First-principles data

silver tetrabromomercurate (I4̄2m)
functional: TASK
average electron effective mass: 0.49 m0